DFT results

TM predicts that the (010) facet of TiIr2 (Cmmm, No. 65) (t_film = 11.8 Å) has an average DOS within approximately ±0.2 eV of the Fermi level of 0.757 states/eV per atom.

v2-sregTM gives the (10-10) facet of CaZnSn (P6_3mc, No. 186) (t_film = 16.0 Å) an average DOS within approximately ±0.2 eV of the Fermi level of 0.371 states/eV per atom.

r2SCAN+D3(BJ) predicts that a sheet of TaMoS3Se (Pmc21) (2 layers) has an average DOS within approximately ±0.2 eV of the Fermi level of 0.382 states/eV per atom.

DFT (PBEsol) gives the (100) facet of ordered PdSe0.5S1.5 (P2_1, No. 4) (t_film = 17.3 Å) an average DOS within approximately ±0.2 eV of the Fermi level of 0.252 states/eV per atom.

DFT (PBEsol) predicts that the (100) facet of Fe2Co3Ni2 (C2/m, No. 12) (t_film = 3.8 Å) has an average DOS within approximately ±0.2 eV of the Fermi level of 1.239 states/eV per atom, a degree of spin polarisation around EF of -74.56 % and a largest local spin magnetic moment μ_spin of 2.972 Bohr magnetons.

rev-vdW-DF2 predicts that RuCo2Ag (P3m1, No. 156) has an average DOS within approximately ±0.2 eV of the Fermi level of 0.978 states/eV per atom, a mean Fermi velocity ⟨vF⟩ of 3.094 10⁵ m/s, a degree of spin polarisation around EF of -5.18 % and a largest local spin magnetic moment μ_spin of 1.679 Bohr magnetons.

HSE12s predicts that the (001) facet of Ba2Sr8Mg (C2/m, No. 12) (t_film = 8.7 Å) has an average DOS within approximately ±0.2 eV of the Fermi level of 1.295 states/eV per atom.

LDA (VWN) gives the (110) facet of Heusler ZrNi2Ga (Fm-3m, No. 225) (t_film = 4.3 Å) an average DOS within approximately ±0.2 eV of the Fermi level of 0.995 states/eV per atom.

r2SCAN+rVV10 predicts that the (101) facet of Ni2AuIn2 (P4/mbm, No. 127) (t_film = 12.0 Å) has an average DOS within approximately ±0.2 eV of the Fermi level of 0.568 states/eV per atom.

r2SCAN meta-GGA gives the (110) surface of Sc5Pt4Ga (P4/mmm) (7.0 Å film) (remark: doubtful) an average DOS within approximately ±0.2 eV of the Fermi level of 0.606 states/eV per atom.

HSE06 hybrid DFT predicts that a thin film exposing the (100) face of V6Mo (thickness ≈ 9 Å, indexed as {332} in the underlying cubic cell) has an average DOS within approximately ±0.2 eV of the Fermi level of 0.793 states/eV per atom.

DFT (PBEsol) predicts that the (010) facet of Ti2Nb2CN3 (C2/m, No. 12) (t_film = 7.6 Å) has an average DOS within approximately ±0.2 eV of the Fermi level of 0.484 states/eV per atom.

vdW-DF-C09 gives the (110) facet of FeCo5 (P4/mmm, No. 123) (t_film = 3.5 Å) an average DOS within approximately ±0.2 eV of the Fermi level of 1.372 states/eV per atom, a degree of spin polarisation around EF of -70.14 % and a largest local spin magnetic moment μ_spin of 2.891 Bohr magnetons.

HISS predicts that the (010) facet of Fe3Si4 (C2/m, No. 12) (t_film = 9.0 Å) has an average DOS within approximately ±0.2 eV of the Fermi level of 0.181 states/eV per atom, a degree of spin polarisation around EF of 23.81 % and a largest local spin magnetic moment μ_spin of 2.882 Bohr magnetons.

r2SCAN+rVV10+SOC gives the (010) surface of VWMo2Si8 (Cmm2) (3.9 Å film) an average DOS within approximately ±0.2 eV of the Fermi level of 1.049 states/eV per atom.

SCAN+rVV10 gives RhPtCu4 (P4/mmm, No. 123) an average DOS within approximately ±0.2 eV of the Fermi level of 0.737 states/eV per atom.